Relaxed structures from a DFT study of interstitial H near the interface of ZrO2/SiO2 on Si(001)

They can include metastable forms and reference structures, such as a clean host or a free molecule. Learned potentials proposed many of the starting structures, and made any amorphous part.

A periodic cell (H5O130Si122Zr33, charge +1), relaxed in r2SCAN:
290
Lattice="10.8885 0 0 0 10.8885 0 1.0815 -0.3679 38.1182" pbc="T T T"
O 2.858 2.747 0.143
O 8.325 8.122 0.198
Si 4.042 3.868 0.297
Si 9.461 9.285 0.296
Si 1.601 1.75 0.444
Si 2.008 7.065 0.42
Si 4.106 9.399 0.43
Si 7.202 6.987 0.511
Si 7.52 1.81 0.588
Si 9.19 3.591 0.62
Si 2.836 0.067 1.629
Si 0.246 8.168 1.571
Si 8.49 0.037 1.742
Si 5.682 2.796 1.665
Si 3.045 5.475 1.743
Si 8.316 5.402 1.806
Si 5.639 8.215 1.758
Si 0.11 2.786 1.874
Si 4.279 1.396 2.991
Si 9.788 6.811 3.017
Si 1.539 9.552 3.019
Si 1.571 4.177 3.091
Si 4.356 6.822 3.147
Si 7.038 9.59 3.068
Si 9.795 1.314 3.215
Si 6.936 4.121 3.17
Si 5.637 0.048 4.402
Si 2.938 2.757 4.394
Si 2.923 8.209 4.402
Si 8.411 8.186 4.389
Si 0.269 -0.03 4.513
Si 8.358 2.728 4.455
Si 0.224 5.511 4.458
Si 5.659 5.485 4.551
Si 1.617 1.393 5.809
Si 6.99 1.386 5.798
Si 4.262 4.102 5.817
Si 9.742 4.112 5.792
Si 1.578 6.869 5.799
Si 7.068 6.856 5.824
Si 9.745 9.52 5.812
Si 4.293 9.563 5.781
Si 8.374 0.023 7.128
Si 0.224 2.751 7.149
Si 2.923 5.497 7.149
Si 2.962 0.038 7.179
Si 5.646 2.751 7.156
Si 8.405 5.471 7.182
Si 0.217 8.183 7.18
Si 5.671 8.212 7.155
Si 4.326 1.398 8.542
Si 9.726 1.387 8.496
Si 1.575 4.141 8.503
Si 7.007 4.106 8.515
Si 4.304 6.833 8.513
Si 1.58 9.552 8.521
Si 7.04 9.571 8.515
Si 9.757 6.832 8.554
Si 11.066 0.005 9.85
Si 2.966 2.81 9.847
Si 5.709 0.043 9.886
Si 8.355 2.734 9.872
Si 5.661 5.471 9.882
Si 11.116 5.469 9.898
Si 2.962 8.205 9.882
Si 8.38 8.207 9.89
Si 1.573 1.411 11.087
Si 9.695 4.119 11.206
Si 1.596 6.844 11.242
Si 7.005 6.848 11.237
Si 4.373 9.556 11.223
Si 7.036 1.38 11.307
Si 4.327 4.125 11.287
Si 9.713 9.564 11.287
Si 2.993 0.127 12.409
Si 11.062 2.685 12.442
Si 2.977 5.53 12.625
Si 8.368 5.51 12.589
Si 11.116 8.201 12.598
Si 8.335 -0.015 12.722
Si 5.686 2.752 12.675
Si 5.698 8.195 12.664
Si 1.524 4.068 13.723
Si 1.693 9.639 13.732
Si 9.791 1.359 13.945
Si 4.287 1.346 13.965
Si 7.042 4.156 14.015
Si 9.744 6.861 13.982
Si 4.28 6.909 14.079
Si 7.008 9.508 14.192
Si 0.574 0.21 15.146
Si 2.613 2.548 15.081
Si 10.949 5.216 15.102
Si 8.739 3.019 15.195
Si 3.292 8.771 15.196
Si 5.892 5.757 15.345
Si 5.089 10.418 15.264
Si 8.239 7.883 15.521
O 1.575 1.408 15.65
O 9.855 4.12 15.721
O 7.066 6.789 15.822
H 0.845 5.83 16.199
O 3.016 3.42 16.403
O 8.128 2.284 16.525
O 11.177 10.221 16.515
O 2.469 8.594 16.644
H 5.348 -0.056 16.676
O 5.229 5.296 16.766
O 8.871 8.141 17.041
Si 1.276 9.335 17.462
Si 2.567 3.447 17.949
Si 7.895 2.708 18.057
O 1.059 4.058 18.135
O 9.991 5.961 18.069
O 6.45 3.436 18.164
Si 5.33 4.605 18.204
O 11.237 8.261 18.235
Si 9.785 7.556 18.252
O 2.615 1.939 18.504
O 9.227 3.512 18.55
O 1.983 10.264 18.583
O 3.813 4.223 18.675
Si 10.487 4.545 18.691
O 7.715 1.384 18.947
Si 2.025 0.757 19.394
O 5.923 5.582 19.37
O 9.108 7.834 19.743
O 11.397 1.217 19.821
O 6.714 10.113 20.084
Si 7.589 0.582 20.319
O 10.694 4.768 20.281
O 2.931 0.561 20.725
O 9.126 0.254 20.786
Si 6.324 5.189 20.889
Si 10.498 1.022 21.129
O 7.781 4.58 21.204
Si 9.228 8.015 21.348
Zr 5.992 8.788 21.339
O 5.23 4.135 21.507
O 6.938 1.396 21.564
O 6.254 6.643 21.634
O 3.227 5.805 21.709
Zr 9.698 4.453 21.889
O 10.274 9.051 21.899
O 10.144 2.398 21.967
O 4.112 8.316 22.015
O 2.744 3.204 22.12
O 7.828 8.507 22.11
Si 3.822 4.388 22.227
O 9.371 6.599 22.172
O 11.428 0.35 22.305
O 1.565 7.812 22.253
Si 3.003 7.21 22.454
Zr 2.835 1.121 22.606
O 5.647 10.138 22.805
O 11.246 4.829 23.24
Zr 0.723 9.307 23.305
Zr 7.556 6.628 23.409
Zr 6.546 1 23.452
O 2.67 10.146 23.624
O 4.553 1.684 23.711
O 1.537 1.916 23.899
O 3.827 4.555 23.89
O 6.402 5.018 23.947
O 8.395 2.229 23.955
O 8.809 4.959 24.026
Zr 10.382 1.632 24.097
O 3.323 7.149 24.107
Zr 4.404 9.125 24.215
Zr 1.818 3.895 24.295
O 5.897 7.66 24.278
H 8.013 9.652 24.394
O 7.548 10.469 24.625
O 10.598 -0.237 24.8
Zr 10.383 6.092 24.803
O 11.442 7.897 24.827
O 8.672 7.521 24.879
Zr 4.987 5.928 25.141
Zr 7.512 3.698 25.163
O 10.919 3.089 25.417
O 6.55 1.78 25.473
O 4.894 -0.247 25.59
O 1.312 5.479 25.569
Zr 4.526 2.246 25.814
O 2.687 3.046 26
O 5.519 3.997 26.102
O 3.592 8.654 26.111
Zr 2.076 7.271 26.229
O 6.701 6.216 26.472
Zr 6.825 -0.205 26.66
O 3.703 5.974 26.66
O 9.745 5.987 26.683
O 8.65 9.651 26.772
O 1.65 0.699 26.878
Zr 8.314 7.541 26.945
Zr 10.555 10.347 26.913
O 7.969 3.724 27.079
O 1.3 9.082 27.104
O 10.001 1.388 27.159
Zr 3.177 10.361 27.173
Zr 0.994 2.65 27.308
O 4.505 1.169 27.554
O 6.357 8.936 27.6
Zr 6.511 4.914 28.11
O 7.216 1.096 28.156
O 10.005 7.855 28.201
O 10.395 3.863 28.33
O 1.857 6.802 28.251
Zr 8.89 2.426 28.514
O 2.253 3.748 28.48
O 4.897 3.77 28.733
Zr 3.398 5.45 28.713
O 8.05 6.148 28.735
Zr 9.997 5.814 28.947
O 5.218 6.467 28.988
O 2.9 9.611 29.042
O 10.64 10.296 29.021
Zr 0.84 8.47 29.184
Zr 5.579 1.857 29.354
O 0.929 1.811 29.478
Zr 5.763 8.421 29.514
O 7.301 3.378 29.558
O 5.401 10.567 29.822
O 3.716 1.513 30.121
O 11.069 6.911 30.329
O 9.25 1.81 30.417
Zr 2.325 2.959 30.4
O 7.396 8.274 30.493
O 2.84 5.108 30.568
Zr 10.885 0.456 30.767
Zr 3.601 10.381 30.771
O 9.562 4.63 30.92
O 4.481 8.54 31.116
O 0.985 9.36 31.066
O 5.845 2.472 31.431
Zr 7.917 3.212 31.589
O 1.917 0.872 31.815
O 1.035 3.659 31.881
Si 7.705 8.405 32.082
Si 10.57 4.5 32.173
O 7.061 4.915 32.237
O 3.514 3.382 32.255
O 9.172 7.856 32.344
Zr 11.172 7.886 32.374
O 9.867 0.033 32.46
O 2.432 7.208 32.461
O 7.436 9.937 32.51
Si 4.829 2.577 32.703
Zr 2.525 5.173 32.705
O 7.825 1.677 32.815
O 11.223 5.817 32.833
O 6.522 7.56 32.892
O 3.153 9.834 32.92
Si 8.4 0.209 33.129
O 4.234 1.093 33.054
Si 2.708 0.479 33.21
O 4.739 5.931 33.182
Zr 4.084 7.961 33.205
O 9.739 3.602 33.275
Si 6.39 5.924 33.277
O 5.444 3.282 34.035
O 11.181 8.742 34.153
O 1.895 0.784 34.529
O 8.257 0.053 34.749
O 2.416 5.213 34.656
O 7.206 5.83 34.68
Si 9.97 3.442 34.939
O 3.407 7.615 35.043
O 11.501 2.895 35.266
O 8.774 2.504 35.445
O 9.248 7.475 35.429
O 3.48 2.537 35.507
O 9.633 4.917 35.493
Si 5.111 2.785 35.574
Si 10.734 8.158 35.59
O 6.192 1.552 35.72
Si 1.944 1.967 35.654
Si 8.482 6.065 35.675
Si 2.421 6.464 35.685
Si 7.807 1.233 35.767
O 11.805 7 35.943
O 5.442 3.805 36.8
O 10.795 9.249 36.812
O 1.859 1.281 37.114
O 2.849 5.892 37.136
O 7.848 6.014 37.166
O 8.165 0.779 37.261
H 5.83 9.597 37.33
H 10.756 3.638 37.405
O 4.104 7.893 38.072

A periodic cell (H5O130Si122Zr33, charge -1), relaxed in r2SCAN:
290
Lattice="10.8885 0 0 0 10.8885 0 1.0815 -0.3679 38.1182" pbc="T T T"
O 2.868 2.735 0.19
O 8.326 8.122 0.248
Si 4.048 3.862 0.306
Si 9.472 9.275 0.293
Si 1.603 1.738 0.443
Si 2.011 7.045 0.397
Si 4.112 9.388 0.446
Si 7.208 6.977 0.525
Si 7.522 1.804 0.591
Si 9.195 3.584 0.635
Si 2.837 0.055 1.64
Si 0.254 8.15 1.568
Si 8.495 0.027 1.744
Si 5.687 2.787 1.679
Si 3.041 5.466 1.746
Si 8.317 5.389 1.826
Si 5.642 8.2 1.775
Si 0.113 2.767 1.884
Si 4.283 1.382 3.002
Si 9.795 6.799 3.025
Si 1.54 9.533 3.026
Si 1.573 4.162 3.098
Si 7.044 9.579 3.076
Si 9.793 1.3 3.225
Si 6.937 4.107 3.189
Si 4.35 6.808 3.158
Si 5.639 0.032 4.414
Si 2.939 2.741 4.405
Si 2.921 8.193 4.417
Si 8.414 8.17 4.398
Si 8.358 2.71 4.472
Si 0.225 5.493 4.469
Si 0.267 10.839 4.523
Si 5.654 5.471 4.564
Si 1.616 1.375 5.819
Si 6.99 1.366 5.815
Si 4.26 4.084 5.834
Si 9.743 4.095 5.807
Si 1.577 6.848 5.814
Si 7.067 6.84 5.835
Si 4.294 9.546 5.795
Si 9.744 9.501 5.827
Si 8.37 -0.001 7.147
Si 2.96 0.02 7.193
Si 0.222 2.73 7.164
Si 5.644 2.732 7.172
Si 2.918 5.474 7.168
Si 8.401 5.452 7.196
Si 0.214 8.161 7.197
Si 5.67 8.193 7.17
Si 9.725 1.363 8.512
Si 1.569 4.117 8.527
Si 7.007 4.085 8.533
Si 4.302 6.811 8.528
Si 1.578 9.531 8.535
Si 7.035 9.549 8.539
Si 4.322 1.381 8.559
Si 9.752 6.809 8.572
Si 5.701 0.026 9.907
Si 11.064 -0.019 9.868
Si 8.354 2.707 9.889
Si 2.961 2.785 9.873
Si 5.656 5.447 9.899
Si 11.104 5.442 9.923
Si 2.958 8.182 9.895
Si 8.375 8.178 9.913
Si 1.569 1.383 11.115
Si 9.689 4.082 11.238
Si 4.361 9.538 11.24
Si 7.032 1.36 11.329
Si 4.324 4.104 11.311
Si 1.592 6.82 11.255
Si 6.998 6.817 11.261
Si 9.712 9.537 11.305
Si 2.975 0.091 12.447
Si 11.065 2.654 12.479
Si 2.971 5.513 12.644
Si 8.343 5.46 12.618
Si 11.115 8.173 12.617
Si 8.335 -0.04 12.738
Si 5.681 2.729 12.703
Si 5.689 8.181 12.672
Si 1.534 4.042 13.753
Si 1.675 9.607 13.783
Si 4.283 1.316 13.986
Si 9.789 1.32 13.975
Si 9.74 6.813 13.973
Si 7.013 4.125 14.076
Si 4.263 6.913 14.085
Si 7.008 9.479 14.2
Si 2.622 2.524 15.122
Si 10.946 5.183 15.122
Si 0.563 0.174 15.212
Si 8.727 2.968 15.232
Si 3.284 8.763 15.254
Si 5.098 10.396 15.287
Si 5.846 5.764 15.374
Si 8.251 7.84 15.505
O 1.568 1.387 15.643
O 9.848 4.082 15.705
O 7.062 6.764 15.806
H 0.849 5.806 16.204
O 8.162 2.199 16.55
O 3.022 3.349 16.458
O 11.218 10.232 16.605
H 5.374 -0.066 16.688
O 2.49 8.614 16.706
O 5.095 5.428 16.777
O 8.937 8.091 16.975
Si 1.304 9.34 17.578
O 6.479 3.591 17.918
Si 2.572 3.38 18.02
O 10.041 5.908 18.032
Si 7.85 2.735 18.054
O 1.058 3.987 18.161
Si 5.301 4.665 18.189
Si 9.796 7.498 18.24
O 11.24 8.232 18.26
O 9.221 3.476 18.527
O 2.654 1.884 18.593
O 3.819 4.199 18.683
Si 10.486 4.501 18.734
O 2.027 10.234 18.708
O 7.428 1.514 18.984
O 5.904 5.593 19.363
Si 2.081 0.731 19.564
O 8.997 7.749 19.641
O 11.446 1.178 19.905
O 6.612 10.112 19.99
Si 7.507 0.559 20.28
O 10.67 4.742 20.305
O 9.096 0.216 20.427
O 2.959 0.581 20.898
Si 6.35 5.208 20.886
Si 10.364 0.968 21.068
O 7.793 4.533 21.094
Si 9.207 7.993 21.245
Zr 5.964 8.834 21.352
O 5.273 4.148 21.509
O 6.341 6.668 21.593
O 10.419 8.921 21.568
O 7.066 1.267 21.651
O 3.271 5.761 21.759
O 10.003 2.365 21.857
Zr 9.641 4.417 21.929
O 4.115 8.245 21.945
O 7.865 8.592 22.036
O 9.307 6.591 22.098
O 2.839 3.159 22.225
Si 3.895 4.366 22.295
O 1.529 7.636 22.28
O 11.006 0.24 22.37
Si 3.017 7.181 22.476
O 5.46 10.278 22.659
Zr 3.133 1.048 22.845
O 11.245 4.801 23.22
Zr 0.685 9.232 23.189
O 2.583 9.952 23.314
Zr 7.585 6.723 23.416
Zr 6.788 0.866 23.592
H 8.65 0.08 23.734
O 1.512 1.79 23.741
O 4.882 1.922 23.681
O 8.381 2.402 23.937
O 3.842 4.579 23.946
O 6.437 5.08 23.907
Zr 10.277 1.455 23.978
O 8.827 5.028 24.027
O 3.354 7.203 24.139
Zr 1.799 3.785 24.213
O 5.885 7.673 24.166
Zr 4.439 9.246 24.226
Zr 10.444 6.074 24.814
O 11.489 7.862 24.796
O 8.752 7.555 24.871
O 10.821 10.613 24.894
O 6.156 10.219 25.029
Zr 5.015 5.963 25.089
O 3.631 0.314 25.169
Zr 7.516 3.759 25.161
O 10.955 3.032 25.323
O 6.688 1.724 25.608
O 1.374 5.463 25.562
Zr 4.578 2.211 25.733
O 2.713 2.981 25.948
O 5.569 4.037 26.075
Zr 2.144 7.319 26.148
O 3.731 8.757 26.147
O 6.738 6.264 26.43
O 8.625 9.806 26.615
O 3.758 6.037 26.659
O 9.77 6.019 26.694
Zr 6.833 -0.175 26.853
Zr 8.308 7.639 26.874
Zr 10.552 10.42 26.907
O 1.323 9.134 27.04
Zr 3.069 10.489 27.028
O 1.497 0.8 27.113
O 7.994 3.775 27.107
O 9.927 1.467 27.172
Zr 0.932 2.742 27.197
O 4.765 0.907 27.431
O 6.522 8.859 27.7
Zr 6.515 4.94 28.053
O 10.002 7.988 28.112
O 1.834 6.826 28.197
O 7.283 1.159 28.35
O 10.419 3.953 28.33
O 2.267 3.742 28.439
Zr 8.915 2.513 28.563
Zr 3.359 5.461 28.64
O 4.91 3.709 28.653
O 8.045 6.216 28.703
Zr 9.986 5.906 28.857
O 5.2 6.432 29.005
O 2.854 9.626 29.025
Zr 0.868 8.543 29.139
O 10.636 10.345 29.062
Zr 5.607 1.888 29.353
Zr 5.788 8.363 29.539
O 11.725 1.914 29.587
O 7.303 3.479 29.598
O 5.409 10.515 29.835
O 3.705 1.502 30.024
O 11.028 7.007 30.294
Zr 2.33 2.969 30.36
O 9.217 1.851 30.49
O 2.827 5.13 30.535
O 7.395 8.235 30.571
Zr 3.586 10.358 30.697
Zr 10.879 0.496 30.782
O 9.566 4.638 30.944
O 4.463 8.503 31.123
O 1.009 9.393 31.073
O 5.858 2.472 31.442
Zr 7.93 3.242 31.589
O 1.96 0.896 31.813
O 1.071 3.686 31.906
Si 7.704 8.433 32.14
O 3.545 3.412 32.23
Si 10.591 4.512 32.171
O 7.08 4.952 32.278
Zr 11.171 7.912 32.325
O 9.171 7.895 32.428
O 9.874 0.065 32.505
O 2.427 7.233 32.46
O 7.433 9.976 32.532
Si 4.844 2.608 32.706
Zr 2.533 5.196 32.652
O 11.23 5.847 32.809
O 7.824 1.726 32.884
O 3.198 9.861 32.933
O 6.522 7.602 32.976
Si 8.402 0.25 33.142
O 4.257 1.148 33.128
Si 2.746 0.503 33.196
O 4.745 5.951 33.188
Zr 4.087 7.988 33.175
O 9.783 3.619 33.306
Si 6.39 5.952 33.303
O 5.446 3.326 34.052
O 11.213 8.729 34.158
O 1.921 0.805 34.522
O 2.412 5.213 34.633
O 7.202 5.839 34.721
O 8.264 0.063 34.772
Si 9.995 3.455 34.949
O 3.411 7.624 35.05
O 11.516 2.903 35.316
O 8.808 2.517 35.492
O 9.646 4.921 35.531
O 9.261 7.477 35.471
O 3.493 2.556 35.559
Si 5.12 2.809 35.572
Si 10.759 8.146 35.578
O 6.208 1.585 35.741
Si 1.962 1.97 35.651
Si 8.492 6.067 35.686
Si 2.434 6.462 35.653
Si 7.82 1.252 35.766
O 11.821 6.993 35.979
O 5.446 3.812 36.827
O 10.803 9.236 36.822
O 1.875 1.27 37.119
O 2.869 5.88 37.119
O 7.86 6.008 37.189
O 8.155 0.784 37.274
H 10.775 3.651 37.435
H 5.846 9.591 37.355
O 4.113 7.883 38.095

A periodic cell (H5O130Si122Zr33, charge -1), relaxed in r2SCAN:
290
Lattice="10.8885 0 0 0 10.8885 0 1.0815 -0.3679 38.1182" pbc="T T T"
O 2.906 2.724 0.186
O 8.373 8.104 0.244
Si 4.078 3.86 0.303
Si 9.504 9.273 0.289
Si 1.639 1.731 0.449
Si 2.05 7.047 0.399
Si 4.161 9.378 0.435
Si 7.245 6.97 0.531
Si 7.559 1.801 0.591
Si 9.242 3.579 0.629
Si 2.889 0.05 1.63
Si 0.301 8.159 1.563
Si 8.542 0.028 1.74
Si 5.733 2.796 1.675
Si 3.087 5.468 1.743
Si 8.37 5.385 1.82
Si 5.692 8.203 1.777
Si 0.16 2.769 1.888
Si 4.34 1.378 2.991
Si 9.853 6.795 3.016
Si 1.6 9.531 3.021
Si 1.63 4.159 3.097
Si 7.102 9.577 3.074
Si 9.849 1.293 3.222
Si 6.995 4.104 3.186
Si 4.407 6.803 3.153
Si 5.703 0.035 4.405
Si 3.005 2.74 4.396
Si 2.986 8.193 4.41
Si 8.48 8.169 4.391
Si 8.421 2.708 4.466
Si 0.289 5.495 4.462
Si 0.334 10.84 4.516
Si 5.72 5.473 4.559
Si 1.689 1.372 5.81
Si 7.06 1.362 5.808
Si 4.332 4.08 5.825
Si 9.815 4.091 5.796
Si 1.65 6.846 5.805
Si 7.14 6.838 5.828
Si 4.368 9.545 5.783
Si 9.819 9.496 5.818
Si 8.451 -0.002 7.135
Si 3.042 0.022 7.18
Si 0.302 2.731 7.154
Si 5.723 2.734 7.163
Si 2.997 5.476 7.157
Si 8.482 5.451 7.185
Si 0.296 8.16 7.187
Si 5.751 8.199 7.16
Si 4.405 1.382 8.549
Si 9.812 1.358 8.497
Si 1.652 4.117 8.515
Si 7.095 4.081 8.521
Si 4.391 6.812 8.512
Si 1.672 9.525 8.518
Si 7.126 9.547 8.53
Si 9.842 6.803 8.559
Si 11.163 -0.025 9.844
Si 5.797 0.033 9.89
Si 8.45 2.707 9.876
Si 3.052 2.794 9.861
Si 0.304 5.44 9.915
Si 5.754 5.453 9.879
Si 3.056 8.182 9.883
Si 8.474 8.174 9.9
Si 1.659 1.383 11.089
Si 9.782 4.079 11.233
Si 1.692 6.815 11.241
Si 7.108 6.807 11.248
Si 4.473 9.536 11.22
Si 7.133 1.362 11.314
Si 4.424 4.119 11.29
Si 9.828 9.525 11.283
Si 3.084 0.1 12.403
Si 11.162 2.647 12.465
Si 3.081 5.524 12.634
Si 8.442 5.452 12.627
Si 11.224 8.157 12.611
Si 8.457 -0.049 12.699
Si 5.795 2.76 12.677
Si 5.82 8.184 12.651
Si 1.653 4.027 13.722
Si 1.8 9.606 13.74
Si 4.406 1.334 13.924
Si 9.876 1.312 13.96
Si 9.862 6.782 13.982
Si 7.107 4.13 14.104
Si 4.391 6.934 14.065
Si 7.184 9.461 14.171
Si 2.744 2.508 15.085
Si 11.061 5.126 15.11
Si 0.673 0.169 15.152
Si 3.503 8.863 15.167
Si 5.303 10.451 15.192
Si 8.805 2.93 15.255
Si 5.94 5.796 15.397
Si 8.399 7.813 15.535
O 1.676 1.38 15.584
O 9.969 4.016 15.688
O 7.171 6.78 15.837
H 1.009 5.724 16.168
O 3.141 3.288 16.447
O 11.347 10.227 16.545
H 5.524 -0.026 16.608
O 8.227 2.188 16.592
O 2.869 8.931 16.69
O 5.123 5.508 16.782
O 9.12 8.037 16.999
Si 1.5 9.354 17.463
O 6.67 3.807 17.843
O 0.762 7.962 17.764
O 10.181 5.779 17.881
Si 2.69 3.298 18.008
Si 7.922 2.805 18.073
Si 10.178 7.384 18.081
O 1.196 3.933 18.184
Si 5.38 4.728 18.18
O 9.354 3.41 18.547
O 2.678 1.795 18.577
O 3.957 4.09 18.663
Si 10.613 4.442 18.705
O 1.885 10.184 18.789
O 7.336 1.737 19.101
O 5.86 5.662 19.407
Si 1.991 0.722 19.571
O 9.957 7.689 19.635
O 11.372 1.261 19.894
O 6.322 10.466 20.154
O 10.714 4.777 20.27
Si 7.39 0.762 20.389
O 8.983 0.361 20.469
O 7.669 8.279 20.483
O 2.829 0.567 20.926
Si 6.277 5.23 20.926
Si 9.136 7.925 21.005
Si 10.294 1.071 21.076
O 7.712 4.514 21.074
Zr 5.948 8.868 21.264
O 5.162 4.178 21.499
O 3.118 5.814 21.733
O 7.048 1.408 21.824
O 6.19 6.627 21.757
O 9.962 2.454 21.922
Zr 9.605 4.53 21.854
O 9.057 6.603 22.021
O 9.815 8.964 22.006
O 1.433 7.807 22.131
O 4.094 8.271 22.056
O 2.744 3.175 22.209
Si 3.767 4.412 22.247
O 10.953 0.284 22.335
Si 2.887 7.248 22.448
O 5.038 10.526 22.704
Zr 3.123 0.976 22.845
H 7.113 8.851 22.778
O 11.194 4.867 23.206
Zr 11.379 9.239 23.204
O 2.423 9.983 23.437
Zr 7.419 6.666 23.472
Zr 6.435 0.887 23.648
O 1.522 1.81 23.827
O 4.786 2.064 23.766
O 3.737 4.636 23.904
Zr 10.346 1.557 23.999
O 8.757 4.899 24.005
O 6.373 4.994 23.989
O 3.156 7.218 24.122
O 8.348 2.034 24.151
Zr 1.753 3.826 24.198
Zr 4.341 9.198 24.199
O 5.731 7.564 24.343
O 11.343 7.823 24.764
O 10.534 10.636 24.835
Zr 10.316 6.008 24.858
O 8.633 7.468 24.913
O 6.152 10.129 24.978
Zr 4.897 5.891 25.137
O 3.642 0.336 25.221
Zr 7.446 3.623 25.177
O 10.88 3.116 25.324
O 1.276 5.47 25.584
O 6.498 1.665 25.68
Zr 4.437 2.217 25.876
O 2.612 3.059 25.986
O 5.499 4.007 26.124
Zr 2.021 7.327 26.112
O 3.599 8.758 26.134
O 6.635 6.229 26.509
O 3.638 6.038 26.678
O 9.673 5.981 26.749
O 8.511 9.775 26.655
Zr 6.699 -0.234 26.86
Zr 8.195 7.582 26.912
Zr 10.423 10.442 26.904
O 1.393 0.81 27.02
O 1.172 9.135 27.009
Zr 2.948 10.461 27.026
O 7.914 3.724 27.098
O 9.857 1.487 27.162
Zr 0.847 2.764 27.214
O 4.642 0.859 27.516
O 6.395 8.813 27.716
Zr 6.417 4.89 28.077
O 1.748 6.852 28.204
O 9.877 7.943 28.174
O 7.208 1.101 28.351
O 10.323 3.921 28.363
O 2.172 3.756 28.466
Zr 8.824 2.471 28.577
O 4.819 3.627 28.659
Zr 3.245 5.486 28.656
O 7.941 6.162 28.757
Zr 9.881 5.873 28.914
O 5.11 6.38 29.032
O 2.732 9.633 29.012
O 10.533 10.348 29.045
Zr 11.637 8.525 29.131
Zr 5.536 1.832 29.385
O 11.695 1.878 29.584
O 7.231 3.437 29.61
Zr 5.715 8.315 29.569
O 5.325 10.462 29.866
O 3.643 1.468 30.08
O 10.966 6.979 30.317
Zr 2.284 2.954 30.374
O 9.165 1.836 30.502
O 2.77 5.116 30.561
O 7.335 8.222 30.587
Zr 3.489 10.316 30.698
Zr 10.821 0.481 30.786
O 9.503 4.621 30.966
O 4.359 8.449 31.113
O 0.931 9.377 31.062
O 5.804 2.443 31.463
Zr 7.867 3.22 31.607
O 1.891 0.867 31.84
O 1.015 3.661 31.908
Si 10.538 4.487 32.185
Si 7.655 8.418 32.155
O 3.493 3.391 32.252
O 7.032 4.935 32.294
Zr 11.123 7.887 32.331
O 9.121 7.878 32.442
O 9.826 0.051 32.512
O 2.369 7.207 32.485
O 7.386 9.96 32.551
Si 4.79 2.582 32.725
Zr 2.476 5.172 32.673
O 11.178 5.819 32.827
O 7.778 1.708 32.901
O 3.146 9.836 32.934
O 6.468 7.588 32.986
Si 8.359 0.233 33.158
Si 2.695 0.477 33.212
O 4.202 1.126 33.152
O 4.703 5.931 33.212
Zr 4.037 7.964 33.185
O 9.743 3.589 33.321
Si 6.348 5.937 33.323
O 5.417 3.3 34.058
O 11.188 8.709 34.158
O 1.891 0.777 34.552
O 2.375 5.196 34.653
O 7.179 5.833 34.733
O 8.234 0.047 34.787
Si 9.97 3.436 34.963
O 3.374 7.615 35.059
O 11.493 2.881 35.325
O 8.783 2.502 35.512
O 9.626 4.907 35.535
O 9.242 7.469 35.476
O 3.472 2.547 35.569
Si 5.101 2.793 35.583
Si 10.741 8.136 35.584
Si 1.944 1.953 35.669
Si 8.475 6.058 35.694
Si 2.406 6.448 35.669
Si 7.799 1.236 35.787
O 6.187 1.568 35.763
O 11.795 6.979 35.997
O 5.448 3.814 36.818
O 10.806 9.239 36.815
O 1.881 1.261 37.141
O 2.867 5.879 37.13
O 7.862 6.003 37.204
O 8.155 0.768 37.29
H 5.896 9.575 37.342
H 10.826 3.65 37.433
O 4.168 7.866 38.082
